Simulation summary

Calculations on C6H18BGaO (P2_1/c) with optB88-vdW (remark: doubtful: the cell isn't fully relaxed) yield a direction-averaged hole mass m_h (harmonic mean) of 4.217 m0.
Calculations on Sr2SiGeH12 (R-3m) (+2.4% biaxial strain in the (0001) plane, other dimensions held) with r²SCAN (remark: doubtful) yield a direction-averaged hole mass m_h (harmonic mean) of 0.768 m0.
Calculations on C7H5As (Pc) with LDA (remark: doubtful) yield a direction-averaged hole mass m_h (harmonic mean) of 2.277 m0.
With rev-vdW-DF2, we obtain for PtSnHfS6 (P-31c) a direction-averaged hole mass m_h (harmonic mean) of 1.152 m0 and a total energy with respect to the P312-ordered phase of -0.677 meV per atom.
Calculations on ordered Cs3OCl0.5Br0.5 (Cmmm) with TASK (remark: doubtful) yield a direction-averaged hole mass m_h (harmonic mean) of 1.331 m0.
Calculations on V2Ba3O8 (R-3m) with r²SCAN yield a direction-averaged hole mass m_h (harmonic mean) of 2.239 m0.
Calculations on Cr2CdGeO6 (R3) (on the lattice of CdCr2SnO6) with HSE (remark: doubtful) yield a direction-averaged hole mass m_h (harmonic mean) of 3.655 m0.
With HSE06+D3(BJ), we obtain for C6H8S4 (P1) (at 4 GPa) (remark: doubtful) a direction-averaged hole mass m_h (harmonic mean) of 2.255 m0.
With HSE06+D3, we obtain for CO2 (Pa-3) (at 4 GPa) (remark: doubtful) a direction-averaged hole mass m_h (harmonic mean) of 3.313 m0.
With MGGAC, we obtain for KHg2PSe4 (I222) (remark: doubtful) a direction-averaged hole mass m_h (harmonic mean) of 0.398 m0.
Calculations on C4H11NO2 (P2_1/c) (at 3 GPa) with r2SCAN-L yield a direction-averaged hole mass m_h (harmonic mean) of 1.380 m0.
Calculations on Cd3BeS4 (I-42m) with AM05 yield a direction-averaged hole mass m_h (harmonic mean) of 0.385 m0.
Calculations on ordered Zr0.5Ti1.5Pt2InSb (C2) (on the lattice of ZrTi3Ni4In2Sb2) with GGA-PBEsol yield a direction-averaged hole mass m_h (harmonic mean) of 0.913 m0.
Calculations on AuCuBa4As2 (P4/mmm) with LDA (remark: doubtful: the gap is so narrow that the bands may be inverted) yield a direction-averaged hole mass m_h (harmonic mean) of 0.182 m0.
With r2SCAN+D3(BJ), we obtain for C16H24Br4CuN2 (C2) (on the lattice of C16H24Cl4CuN2) (remark: doubtful) a direction-averaged hole mass m_h (harmonic mean) of 4.519 m0.
Calculations on Mg2SiO4 (P-3m1) (-1.6% biaxial strain in the (0001) plane) with rMS-RPBEl yield a direction-averaged hole mass m_h (harmonic mean) of 3.485 m0, an E_strained − E_unstrained of 4.343 meV per atom and a mean in-plane stress σ_∥ (positive = tensile) of -3.775 GPa.